First-principles data

| compound | symmetry | case | method | remark | result |
|---|---|---|---|---|---|
| porous organosilicate glass (SiCOH) with two methyl groups to three Si (modelled as Si27C18O45H54) | - | one Cl2 molecule, at one cell's lowest site, centred 3.2 Å from the nearest atom of the undisturbed glass, closest contact Cl to H 2.79 Å | r2SCAN+rVV10 | not checked against measurements; the glass is a bond-switching model; for the intact gas, which may also react with the glass | solution energy (from the free gas, negative if bound) -0.49 eV; zero-point correction to the solution energy 0.02 eV |
| ditantalum nitride | P-31m | Sn_Ta | optB86b-vdW on r2SCAN geometries | not checked against measurements | solution energy (against bulk Sn and bulk Ta) 3.63 eV |
| ZrB2 | P6/mmm | interstitial Ni | optB86b-vdW on r2SCAN geometries | not checked against measurements; may not be converged with the cell's size; it pushes an atom of B off its site | solution energy (against bulk Ni) 5.63 eV |
| WSi2 | I4/mmm | Na on Si's site | optB86b-vdW on r2SCAN geometries | not checked against measurements; may not be converged with the cell's size | solution energy (against bulk Na and bulk Si) 3.14 eV |
| an extra Cu atom in amorphous MgAl2O4 | - | charge +2, Fermi level at mid-gap, mean over cells' lowest sites | r2SCAN+rVV10 on r2SCAN geometries | not checked against measurements; a learned potential made the glass | solution energy (against bulk Cu) 2.60 eV; solution energy (against a free Cu atom) -1.54 eV |
| Ru atom dissolved interstitially in amorphous Al₃O₃N | - | charge 0, mean over cells' lowest sites | r2SCAN | not checked against measurements; a learned potential made the glass | solution energy (against bulk Ru) 4.22 eV; solution energy (against a free Ru atom) -2.05 eV |
| titanium disilicide | Fddd | Mn_Si, rich limits set by the pure elements or spontaneous vacancies, ignoring other compounds | RPBE on r2SCAN geometries | not checked against measurements | solution energy (Ti-rich, Mn from bulk Mn) 0.56 eV; solution energy (Si-rich, Mn from bulk Mn) 1.33 eV |
| W atom dissolved interstitially in amorphous Ir₄₅Ta₅₅ | - | relaxed from the largest voids, mean over sites | PBEsol on r2SCAN geometries | not checked against measurements; a learned potential made the glass | solution energy (against bulk W) 0.49 eV; solution energy at the easiest hop's saddle (against bulk W) 2.16 eV |